Computed values

crystal, case, method, remark, Cu 2p3/2 core-level shift with respect to the substrate line [eV], "Cu 2p3/2 core-level shift excluding final-state screening, relative to the same line of the substrate [eV]", ΔBE_final(Cu 2p3/2) vs. substrate peak [eV]
clean (111) surface of Cu₂O, "surface Cu atom (bonded to O, and to O of the adsorbate; 0.6 Å below the adsorbate-free surface's top heavy atom) beside intact adsorbed MeOH, at a coverage of 0.81/nm²", r2SCAN ΔSCF on r2SCAN+rVV10 geometries, "its lab check passed, but had no case like this; another termination may be more stable; the surface is metastable, as it has a lower form; includes a rearrangement of the slab; less sure for a transition metal in a compound", 0.30, -0.19, 0.49